Relaxed structures from a DFT study of Ti at the coincidence interface of Ir(111) with Ta-terminated WC-type TaN(0001)

They can include metastable forms and reference structures, such as a clean host or a free molecule. Learned potentials proposed many of the starting structures, and made any amorphous part.

A periodic cell (Ir95N39Ta52Ti), relaxed in r2SCAN with the first 42 atoms held:
187
Lattice="10.8748 0 0 -5.4374 9.4178 0 -5.4374 3.1393 24.319" pbc="T T T"
N 0.795 2.905 20.418
N 3.692 3.577 20.423
N -1.303 5.081 20.423
N 1.629 5.771 20.401
N -6.347 6.482 20.418
N -0.437 7.926 20.418
N 2.497 8.655 20.423
N -4.267 4.31 20.462
N -3.405 7.219 20.454
N -5.475 9.406 20.454
N -2.546 10.105 20.454
N 0.405 10.814 20.462
N -7.564 11.607 20.462
Ta 5.283 3.018 21.908
Ta -2.583 3.983 21.908
Ta 0.355 4.648 21.879
Ta 3.238 5.229 21.879
Ta -4.751 5.972 21.906
Ta -1.693 6.804 21.905
Ta 1.294 7.435 21.879
Ta -6.691 8.131 21.905
Ta -3.809 8.91 21.89
Ta -0.793 9.563 21.906
Ta -8.689 10.312 21.908
Ta -5.882 11.196 21.906
Ta -3.043 11.796 21.905
Ir 1.629 5.771 24.042
Ir 0.355 3.316 24.122
Ir 3.125 3.526 24.098
Ir -1.063 5.597 24.098
Ir -6.483 5.896 24.122
Ir -5.123 8.137 24.125
Ir 0.139 8.101 24.122
Ir -8.05 8.189 24.098
Ir -2.482 8.158 24.125
Ir -3.821 10.435 24.125
Ir -3.694 5.772 24.177
Ir -6.584 10.38 24.177
Ir -1.148 10.579 24.177
Ir -2.432 3.304 24.312
Ir -5.079 3.487 24.312
Ir -9.352 10.521 24.312
Ir 3.027 1.802 2.131
Ir 5.732 1.823 2.093
Ir 0.281 1.896 2.139
Ir 8.427 1.879 2.092
Ir -1.123 4.217 2.102
Ir 1.649 4.203 2.089
Ir 4.347 4.167 2.1
Ir 7.034 4.189 2.096
Ir -2.505 6.54 2.13
Ir 0.254 6.537 2.088
Ir 5.653 6.541 2.137
Ir 2.978 6.574 2.085
Ir -1.055 8.867 2.136
Ir 1.655 8.924 2.105
Ir 4.361 8.962 2.127
Ir -3.81 8.907 2.201
Ir -1.078 1.087 4.309
Ir 4.352 1.051 4.307
Ir 7.077 1.05 4.316
Ir -2.453 3.426 4.315
Ir 0.271 3.439 4.321
Ir 2.981 3.414 4.324
Ir 5.693 3.402 4.315
Ir -3.831 5.764 4.331
Ir -1.087 5.776 4.325
Ir 1.628 5.761 4.291
Ir 4.321 5.762 4.322
Ir 0.289 8.111 4.327
Ir 2.986 8.12 4.323
Ir 1.629 1.072 4.357
Ir -5.184 8.119 4.36
Ir -2.439 8.118 4.361
Ir -1.099 2.618 6.529
Ir 4.323 2.639 6.523
Ir 7.063 2.623 6.509
Ir -2.422 4.991 6.533
Ir 5.705 4.983 6.532
Ir -5.184 9.689 6.545
Ir -2.449 9.704 6.549
Ir 2.973 9.666 6.532
Ir 1.608 2.647 6.56
Ir 0.279 4.99 6.559
Ir 2.971 4.994 6.555
Ir -3.8 7.34 6.553
Ir -1.063 7.348 6.561
Ir 1.624 7.345 6.585
Ir 4.33 7.323 6.558
Ir 0.277 9.693 6.552
Ir 8.396 1.781 8.698
Ir 2.958 1.855 8.745
Ir 5.66 1.886 8.691
Ir 4.358 4.234 8.748
Ir 7.111 4.206 8.696
Ir -2.425 6.575 8.748
Ir 4.337 8.871 8.748
Ir 0.237 1.801 8.766
Ir -1.069 4.162 8.753
Ir 1.635 4.205 8.793
Ir 0.256 6.554 8.796
Ir 2.986 6.563 8.792
Ir 5.742 6.556 8.768
Ir -3.818 8.908 8.753
Ir -1.106 8.946 8.772
Ti 1.586 8.894 8.794
Ir -2.433 3.311 10.88
Ir 5.765 3.491 10.876
Ir 1.511 10.491 10.886
Ir -3.703 5.736 11.001
Ir -6.641 10.381 11.01
Ir -1.125 10.586 10.999
Ir 0.322 3.353 11.052
Ir 3.072 3.519 11.072
Ir -1.056 5.621 11.084
Ir 4.365 5.845 11.057
Ir -5.148 8.096 11.064
Ir 0.144 8.054 11.095
Ir 2.851 8.129 11.053
Ir -2.461 8.168 11.057
Ir -3.86 10.455 11.05
Ir 1.619 5.776 11.186
Ta -0.448 1.771 13.283
Ta 2.399 2.374 13.289
Ta 5.292 3.029 13.285
Ta -2.583 3.986 13.283
Ta 0.347 4.652 13.325
Ta 3.243 5.228 13.325
Ta -4.741 5.985 13.287
Ta -1.695 6.811 13.291
Ta 1.302 7.45 13.332
Ta 4.183 8.15 13.291
Ta -3.807 8.916 13.284
Ta -0.79 9.585 13.289
Ta 2.19 10.307 13.29
N -2.121 2.189 14.736
N -4.265 4.321 14.734
N -3.405 7.226 14.736
N -5.475 9.405 14.735
N -2.547 10.107 14.734
N 0.4 10.817 14.739
N 0.795 2.904 14.776
N 3.694 3.58 14.774
N -1.303 5.083 14.775
N 1.628 5.774 14.798
N 4.53 6.488 14.777
N -0.437 7.932 14.779
N 2.497 8.666 14.784
Ta 2.467 2.385 16.164
Ta 5.392 3.106 16.159
Ta -2.563 3.85 16.159
Ta 0.37 4.572 16.177
Ta 3.299 5.285 16.177
Ta -4.657 6.011 16.162
Ta -1.724 6.742 16.165
Ta 1.217 7.466 16.18
Ta -6.731 8.194 16.166
Ta -3.809 8.913 16.155
Ta -0.871 9.63 16.163
Ta 2.058 10.369 16.161
Ta -5.897 11.099 16.161
N 0.793 2.874 17.597
N 3.724 3.585 17.598
N -4.235 4.32 17.598
N -1.314 5.053 17.598
N 1.629 5.773 17.6
N -6.318 6.498 17.598
N -3.399 7.221 17.596
N -0.464 7.946 17.599
N 2.477 8.681 17.6
N -5.478 9.403 17.596
N -2.549 10.113 17.596
N 0.383 10.84 17.599
N -7.572 11.579 17.598
Ta 5.392 3.104 19.037
Ta -2.564 3.848 19.037
Ta 0.369 4.571 19.021
Ta 3.298 5.282 19.022
Ta -4.657 6.009 19.033
Ta -1.726 6.74 19.03
Ta 1.218 7.463 19.023
Ta -6.731 8.193 19.031
Ta -3.809 8.911 19.033
Ta -0.871 9.628 19.033
Ta -8.816 10.366 19.038
Ta -5.898 11.098 19.032
Ta -2.97 11.801 19.03

A periodic cell (Ir95N39Ta52Ti), relaxed in r2SCAN with the first 42 atoms held:
187
Lattice="10.8748 0 0 -5.4374 9.4178 0 -5.4374 3.1393 24.319" pbc="T T T"
N 0.795 2.905 20.418
N 3.692 3.577 20.423
N -1.303 5.081 20.423
N 1.629 5.771 20.401
N -6.347 6.482 20.418
N -0.437 7.926 20.418
N 2.497 8.655 20.423
N -4.267 4.31 20.462
N -3.405 7.219 20.454
N -5.475 9.406 20.454
N -2.546 10.105 20.454
N 0.405 10.814 20.462
N -7.564 11.607 20.462
Ta 5.283 3.018 21.908
Ta -2.583 3.983 21.908
Ta 0.355 4.648 21.879
Ta 3.238 5.229 21.879
Ta -4.751 5.972 21.906
Ta -1.693 6.804 21.905
Ta 1.294 7.435 21.879
Ta -6.691 8.131 21.905
Ta -3.809 8.91 21.89
Ta -0.793 9.563 21.906
Ta -8.689 10.312 21.908
Ta -5.882 11.196 21.906
Ta -3.043 11.796 21.905
Ir 1.629 5.771 24.042
Ir 0.355 3.316 24.122
Ir 3.125 3.526 24.098
Ir -1.063 5.597 24.098
Ir -6.483 5.896 24.122
Ir -5.123 8.137 24.125
Ir 0.139 8.101 24.122
Ir -8.05 8.189 24.098
Ir -2.482 8.158 24.125
Ir -3.821 10.435 24.125
Ir -3.694 5.772 24.177
Ir -6.584 10.38 24.177
Ir -1.148 10.579 24.177
Ir -2.432 3.304 24.312
Ir -5.079 3.487 24.312
Ir -9.352 10.521 24.312
Ir 3.027 1.808 2.129
Ir 5.732 1.827 2.101
Ir 0.285 1.899 2.136
Ir 8.43 1.88 2.092
Ir -1.121 4.22 2.1
Ir 1.652 4.201 2.088
Ir 4.349 4.17 2.099
Ir 7.033 4.192 2.094
Ir -2.506 6.547 2.131
Ir 0.257 6.544 2.09
Ir 5.654 6.546 2.138
Ir 2.98 6.579 2.089
Ir -1.054 8.875 2.134
Ir 1.658 8.931 2.097
Ir 4.363 8.966 2.13
Ir -3.809 8.912 2.202
Ir -1.088 1.087 4.332
Ir 4.365 1.052 4.332
Ir 7.075 1.062 4.314
Ir -2.442 3.439 4.29
Ir 0.272 3.442 4.322
Ir 2.973 3.427 4.303
Ir 5.695 3.408 4.314
Ir -3.828 5.765 4.331
Ir -1.087 5.778 4.322
Ir 1.629 5.774 4.31
Ir 4.325 5.763 4.323
Ir 0.288 8.101 4.3
Ir 2.987 8.125 4.325
Ir 1.634 1.08 4.359
Ir -5.18 8.125 4.359
Ir -2.438 8.124 4.36
Ir -1.098 2.633 6.528
Ir 7.058 2.631 6.519
Ir -2.426 4.992 6.524
Ir 5.71 4.987 6.53
Ir -1.067 7.353 6.549
Ir 0.269 9.712 6.544
Ir 2.978 9.678 6.529
Ir 4.352 2.644 6.559
Ir 1.62 2.654 6.55
Ir 0.278 4.994 6.567
Ir 2.981 4.99 6.556
Ir -3.795 7.34 6.554
Ir 1.621 7.339 6.559
Ir 4.337 7.322 6.559
Ir -5.176 9.696 6.553
Ir -2.443 9.712 6.552
Ir 8.405 1.804 8.696
Ir 2.952 1.861 8.737
Ti 5.666 1.887 8.719
Ir -1.069 4.17 8.749
Ir 4.358 4.243 8.745
Ir 7.112 4.218 8.694
Ir -2.424 6.58 8.749
Ir 1.589 8.905 8.748
Ir 4.344 8.885 8.748
Ir 0.243 1.813 8.772
Ir 1.646 4.2 8.794
Ir 0.258 6.561 8.792
Ir 2.985 6.572 8.797
Ir 5.75 6.558 8.769
Ir -3.804 8.918 8.751
Ir -1.109 8.968 8.769
Ir -2.438 3.325 10.87
Ir 5.76 3.506 10.87
Ir 1.507 10.522 10.88
Ir 0.329 3.364 11.049
Ir -3.698 5.75 11.014
Ir -5.132 8.112 11.049
Ir -6.617 10.399 11.012
Ir -1.14 10.604 11
Ir 3.085 3.534 11.085
Ir -1.048 5.648 11.073
Ir 4.362 5.88 11.065
Ir 0.188 8.127 11.051
Ir -2.447 8.176 11.066
Ir 2.845 8.162 11.086
Ir -3.852 10.469 11.06
Ir 1.627 5.781 11.178
Ta -0.446 1.771 13.287
Ta 2.401 2.372 13.292
Ta 5.295 3.001 13.284
Ta -2.589 3.977 13.282
Ta 0.346 4.65 13.322
Ta 3.243 5.221 13.323
Ta -4.745 5.978 13.29
Ta -1.704 6.8 13.293
Ta 1.296 7.444 13.324
Ta 4.189 8.139 13.291
Ta -3.807 8.916 13.285
Ta -0.791 9.567 13.289
Ta 2.184 10.312 13.287
N -2.124 2.179 14.736
N -4.264 4.316 14.738
N -3.405 7.221 14.736
N -5.474 9.407 14.736
N -2.548 10.102 14.737
N 0.4 10.808 14.742
N 0.796 2.903 14.777
N 3.698 3.575 14.772
N -1.305 5.079 14.774
N 1.629 5.771 14.795
N 4.529 6.483 14.779
N -0.438 7.929 14.777
N 2.497 8.659 14.774
Ta 2.468 2.383 16.165
Ta 5.393 3.103 16.159
Ta -2.564 3.846 16.159
Ta 0.37 4.569 16.176
Ta 3.299 5.281 16.176
Ta -4.658 6.008 16.163
Ta -1.725 6.738 16.165
Ta 1.218 7.462 16.177
Ta -6.731 8.191 16.165
Ta -3.809 8.91 16.155
Ta -0.871 9.626 16.163
Ta 2.059 10.364 16.16
Ta -5.897 11.096 16.162
N 0.793 2.872 17.598
N 3.725 3.582 17.598
N -4.235 4.317 17.598
N -1.314 5.05 17.598
N 1.629 5.771 17.599
N -6.318 6.496 17.598
N -3.399 7.219 17.596
N -0.464 7.943 17.598
N 2.476 8.679 17.598
N -5.478 9.401 17.596
N -2.549 10.11 17.596
N 0.383 10.837 17.598
N -7.573 11.576 17.598
Ta 5.392 3.102 19.037
Ta -2.564 3.847 19.037
Ta 0.369 4.57 19.021
Ta 3.299 5.281 19.021
Ta -4.657 6.008 19.033
Ta -1.726 6.739 19.03
Ta 1.218 7.462 19.022
Ta -6.731 8.191 19.03
Ta -3.809 8.91 19.033
Ta -0.871 9.626 19.033
Ta -8.816 10.364 19.037
Ta -5.898 11.097 19.033
Ta -2.97 11.8 19.03

A periodic cell (Ir95N39Ta52Ti), relaxed in r2SCAN with the first 42 atoms held:
187
Lattice="10.8748 0 0 -5.4374 9.4178 0 -5.4374 3.1393 24.319" pbc="T T T"
N 0.795 2.905 20.418
N 3.692 3.577 20.423
N -1.303 5.081 20.423
N 1.629 5.771 20.401
N -6.347 6.482 20.418
N -0.437 7.926 20.418
N 2.497 8.655 20.423
N -4.267 4.31 20.462
N -3.405 7.219 20.454
N -5.475 9.406 20.454
N -2.546 10.105 20.454
N 0.405 10.814 20.462
N -7.564 11.607 20.462
Ta 5.283 3.018 21.908
Ta -2.583 3.983 21.908
Ta 0.355 4.648 21.879
Ta 3.238 5.229 21.879
Ta -4.751 5.972 21.906
Ta -1.693 6.804 21.905
Ta 1.294 7.435 21.879
Ta -6.691 8.131 21.905
Ta -3.809 8.91 21.89
Ta -0.793 9.563 21.906
Ta -8.689 10.312 21.908
Ta -5.882 11.196 21.906
Ta -3.043 11.796 21.905
Ir 1.629 5.771 24.042
Ir 0.355 3.316 24.122
Ir 3.125 3.526 24.098
Ir -1.063 5.597 24.098
Ir -6.483 5.896 24.122
Ir -5.123 8.137 24.125
Ir 0.139 8.101 24.122
Ir -8.05 8.189 24.098
Ir -2.482 8.158 24.125
Ir -3.821 10.435 24.125
Ir -3.694 5.772 24.177
Ir -6.584 10.38 24.177
Ir -1.148 10.579 24.177
Ir -2.432 3.304 24.312
Ir -5.079 3.487 24.312
Ir -9.352 10.521 24.312
Ir 3.015 1.804 2.132
Ir 5.719 1.823 2.095
Ir 0.272 1.897 2.136
Ir 8.418 1.877 2.095
Ir -1.131 4.213 2.11
Ir 1.637 4.198 2.089
Ir 4.334 4.167 2.098
Ir 7.022 4.188 2.093
Ir -2.515 6.54 2.128
Ir 0.246 6.535 2.085
Ir 5.641 6.542 2.133
Ir 2.966 6.574 2.088
Ir -1.064 8.868 2.136
Ir 1.645 8.925 2.099
Ir 4.351 8.964 2.128
Ir -3.821 8.908 2.199
Ir 4.342 1.044 4.333
Ir -1.109 1.074 4.33
Ir 7.057 1.051 4.309
Ir -2.476 3.425 4.31
Ir 0.248 3.436 4.32
Ir 2.964 3.414 4.325
Ir 5.674 3.405 4.308
Ir -3.853 5.763 4.324
Ir -1.108 5.774 4.319
Ir 1.61 5.769 4.307
Ir 4.304 5.761 4.319
Ir 0.271 8.109 4.317
Ir 2.969 8.118 4.324
Ir 1.61 1.068 4.355
Ir -5.2 8.117 4.356
Ir -2.461 8.115 4.352
Ir -1.124 2.62 6.531
Ir 4.299 2.643 6.531
Ir 7.049 2.632 6.485
Ir 1.575 2.651 6.528
Ir -2.452 4.986 6.518
Ir 5.684 4.984 6.527
Ir -3.82 7.336 6.546
Ir -1.093 7.322 6.522
Ir -5.201 9.686 6.548
Ir -2.474 9.701 6.548
Ir 0.236 9.696 6.535
Ir 2.95 9.666 6.537
Ir 0.247 4.981 6.56
Ir 2.949 4.992 6.563
Ir 1.595 7.33 6.571
Ir 4.315 7.321 6.555
Ir 8.361 1.787 8.714
Ir 5.636 1.886 8.708
Ir 4.322 4.245 8.742
Ir 7.08 4.206 8.689
Ir -2.449 6.571 8.742
Ir 0.214 1.808 8.758
Ir 2.935 1.857 8.756
Ir -1.106 4.156 8.759
Ir 1.601 4.188 8.791
Ir 0.228 6.542 8.792
Ir 2.95 6.569 8.803
Ir 5.725 6.559 8.77
Ir -3.833 8.911 8.751
Ir -1.143 8.931 8.776
Ir 1.549 8.909 8.774
Ir 4.319 8.882 8.758
Ir -2.499 3.301 10.884
Ir 5.715 3.522 10.865
Ti -1.236 10.603 10.86
Ir -3.73 5.736 10.994
Ir 4.33 5.855 11.047
Ir -6.666 10.388 11.023
Ir -3.891 10.47 11.03
Ir 1.363 10.464 10.957
Ir 0.281 3.35 11.058
Ir 3.036 3.508 11.059
Ir -1.086 5.62 11.083
Ir 0.129 8.034 11.106
Ir -5.164 8.106 11.06
Ir -2.479 8.186 11.057
Ir 2.794 8.162 11.108
Ir 1.584 5.783 11.189
Ta -0.429 1.758 13.292
Ta 2.417 2.371 13.29
Ta 5.34 3.01 13.28
Ta -2.546 3.99 13.283
Ta 0.353 4.651 13.326
Ta 3.26 5.221 13.322
Ta -4.732 5.989 13.284
Ta -1.668 6.827 13.293
Ta 1.332 7.44 13.339
Ta -6.664 8.147 13.292
Ta -3.751 8.929 13.279
Ta -0.724 9.538 13.303
Ta 2.217 10.323 13.304
N -2.098 2.191 14.744
N -4.239 4.321 14.731
N -3.388 7.228 14.733
N -5.455 9.409 14.734
N -2.53 10.099 14.744
N 0.44 10.815 14.746
N 0.812 2.903 14.777
N 3.72 3.569 14.761
N -1.283 5.086 14.782
N 1.647 5.77 14.8
N 4.548 6.484 14.778
N -0.414 7.934 14.78
N 2.519 8.666 14.785
Ta 2.485 2.383 16.163
Ta 5.411 3.104 16.158
Ta -2.546 3.852 16.161
Ta 0.386 4.573 16.178
Ta 3.316 5.282 16.175
Ta -4.642 6.01 16.16
Ta -1.711 6.743 16.167
Ta 1.235 7.466 16.184
Ta -6.715 8.192 16.167
Ta -3.794 8.912 16.155
Ta -0.855 9.632 16.163
Ta 2.077 10.367 16.169
Ta -5.88 11.099 16.164
N 0.806 2.873 17.598
N 3.736 3.584 17.596
N -4.225 4.319 17.597
N -1.303 5.053 17.6
N 1.641 5.771 17.6
N -6.307 6.497 17.598
N -3.389 7.22 17.596
N -0.453 7.947 17.599
N 2.488 8.68 17.602
N -5.466 9.402 17.597
N -2.537 10.112 17.597
N 0.393 10.839 17.6
N -7.561 11.579 17.601
Ta 5.397 3.104 19.037
Ta -2.558 3.848 19.038
Ta 0.375 4.571 19.022
Ta 3.304 5.281 19.021
Ta -4.652 6.009 19.032
Ta -1.72 6.74 19.03
Ta 1.224 7.463 19.024
Ta -6.725 8.192 19.031
Ta -3.803 8.911 19.033
Ta -0.865 9.627 19.034
Ta -8.81 10.365 19.04
Ta -5.892 11.097 19.033
Ta -2.964 11.801 19.029

A slab (Ir95N39Ta52Ti, net moment 3.9 μB), relaxed in r2SCAN with the first 42 atoms held:
187
Lattice="10.8748 0 0 -5.4374 9.4178 0 0 0 34.94" pbc="T T F"
N 0.794 2.904 13.614
N 3.691 3.576 13.62
N -1.304 5.081 13.62
N 1.628 5.771 13.597
N 4.528 6.481 13.614
N -0.437 7.926 13.614
N 2.497 8.654 13.62
N 2.89 0.687 13.651
N 5.841 1.395 13.658
N 8.748 2.189 13.658
N 6.608 4.309 13.658
N -3.405 7.219 13.651
N 5.399 9.405 13.651
Ta 4.644 0.145 15.103
Ta 7.623 0.894 15.105
Ta -0.446 1.777 15.103
Ta 2.394 2.377 15.102
Ta 5.282 3.017 15.105
Ta 8.292 3.983 15.105
Ta 0.354 4.648 15.075
Ta 3.237 5.228 15.075
Ta 6.123 5.971 15.103
Ta -1.693 6.804 15.102
Ta 1.293 7.435 15.075
Ta 4.184 8.131 15.102
Ta -3.809 8.91 15.086
Ir 1.628 5.771 17.238
Ir 1.616 1.017 17.322
Ir 0.355 3.316 17.318
Ir 3.124 3.526 17.295
Ir -1.064 5.597 17.295
Ir 4.391 5.895 17.318
Ir 0.139 8.101 17.318
Ir 5.751 8.137 17.322
Ir -2.483 8.158 17.322
Ir 2.824 8.189 17.295
Ir 9.727 0.962 17.374
Ir 4.289 1.16 17.374
Ir 7.18 5.771 17.374
Ir 6.96 1.103 17.509
Ir 8.442 3.304 17.509
Ir 5.795 3.487 17.509
Ta 4.556 0.216 6.506
Ta 7.484 0.942 6.506
Ta -0.464 1.665 6.506
Ta 2.465 2.388 6.504
Ta 5.393 3.113 6.506
Ta 8.319 3.838 6.506
Ta 0.372 4.562 6.5
Ta 3.302 5.287 6.5
Ta 6.229 6.012 6.506
Ta -1.72 6.736 6.504
Ta 1.209 7.462 6.5
Ta 4.138 8.186 6.504
Ta -3.809 8.909 6.507
N 2.883 0.697 7.97
N 5.811 1.423 7.971
N 8.739 2.149 7.971
N 0.792 2.872 7.966
N 3.72 3.595 7.966
N 6.646 4.321 7.971
N -1.302 5.046 7.966
N 1.628 5.77 7.961
N 4.557 6.495 7.966
N -3.393 7.22 7.97
N -0.464 7.944 7.966
N 2.466 8.67 7.966
N 5.394 9.394 7.97
Ta 4.557 0.215 9.36
Ta 7.486 0.942 9.361
Ta -0.463 1.667 9.36
Ta 2.465 2.388 9.357
Ta 5.393 3.112 9.361
Ta 8.318 3.84 9.361
Ta 0.372 4.564 9.351
Ta 3.301 5.286 9.351
Ta 6.227 6.012 9.36
Ta -1.72 6.737 9.357
Ta 1.211 7.462 9.351
Ta 4.139 8.187 9.357
Ta -3.809 8.91 9.362
N 2.886 0.696 10.799
N 5.815 1.421 10.8
N 8.738 2.153 10.8
N 0.792 2.873 10.789
N 3.721 3.59 10.789
N 6.643 4.319 10.8
N -1.307 5.048 10.789
N 1.628 5.771 10.778
N 4.555 6.495 10.789
N -3.395 7.218 10.799
N -0.463 7.943 10.789
N 2.47 8.673 10.79
N 5.394 9.397 10.799
Ta 4.565 0.209 12.232
Ta 7.494 0.944 12.236
Ta -0.461 1.677 12.232
Ta 2.466 2.384 12.226
Ta 5.391 3.104 12.236
Ta 8.312 3.846 12.236
Ta 0.37 4.569 12.212
Ta 3.297 5.282 12.212
Ta 6.218 6.008 12.232
Ta -1.724 6.738 12.226
Ta 1.217 7.46 12.212
Ta 4.142 8.189 12.226
Ta -3.809 8.91 12.234
Ir 0.256 0.256 19.609
Ir 2.977 0.299 19.609
Ir 5.648 0.263 19.647
Ir 8.37 0.262 19.643
Ir -1.047 2.588 19.647
Ir 1.656 2.648 19.622
Ir 4.361 2.688 19.642
Ir -2.409 4.946 19.643
Ir 0.294 4.964 19.617
Ir 2.994 5.018 19.618
Ir 5.723 5.045 19.647
Ir -3.784 7.34 19.609
Ir -1.09 7.309 19.622
Ir 1.597 7.331 19.618
Ir 4.319 7.357 19.621
Ir 7.066 2.631 19.714
Ir 0.286 1.834 21.84
Ir 2.998 1.852 21.843
Ir -1.06 4.185 21.83
Ir 1.645 4.199 21.841
Ir 4.347 4.234 21.829
Ir -2.448 6.546 21.843
Ir 0.26 6.543 21.841
Ir 2.983 6.57 21.841
Ir 5.711 6.575 21.84
Ir -3.808 8.91 21.832
Ir -1.108 8.902 21.841
Ir 1.602 8.893 21.83
Ir 4.339 8.914 21.843
Ir 5.7 1.849 21.862
Ir 8.428 1.838 21.862
Ir 7.073 4.207 21.862
Ir 1.631 1.064 24.078
Ir 4.355 1.062 24.076
Ir 7.066 1.066 24.073
Ir 9.783 1.066 24.077
Ir 0.271 3.415 24.07
Ir 2.994 3.415 24.069
Ir 5.712 3.415 24.074
Ir 8.424 3.412 24.073
Ir -1.092 5.767 24.069
Ir 1.63 5.771 24.06
Ir 4.348 5.772 24.07
Ir 7.064 5.765 24.076
Ir -2.448 8.122 24.078
Ir 0.269 8.125 24.07
Ir 2.987 8.13 24.069
Ir 5.705 8.126 24.078
Ir 0.267 0.281 26.279
Ir 2.996 0.278 26.278
Ir 5.719 0.291 26.279
Ir 8.415 0.292 26.278
Ir -1.108 2.634 26.279
Ir 1.632 2.634 26.271
Ir 4.369 2.633 26.277
Ir -2.455 4.968 26.278
Ir 0.271 4.983 26.275
Ir 2.992 4.986 26.274
Ir 5.716 4.969 26.279
Ir -3.808 7.334 26.279
Ir -1.088 7.337 26.27
Ir 1.629 7.341 26.275
Ir 4.346 7.341 26.271
Ti 7.067 2.631 26.352
Ir 0.282 1.848 28.441
Ir 2.983 1.844 28.443
Ir -1.101 4.193 28.446
Ir 1.633 4.193 28.438
Ir 4.362 4.193 28.446
Ir -2.447 6.562 28.442
Ir 0.263 6.557 28.437
Ir 2.995 6.56 28.438
Ir 5.702 6.563 28.441
Ir -3.808 8.91 28.442
Ir -1.093 8.9 28.442
Ir 1.628 8.924 28.447
Ir 4.353 8.905 28.443
Ir 5.725 1.855 28.457
Ir 8.409 1.857 28.455
Ir 7.066 4.18 28.456
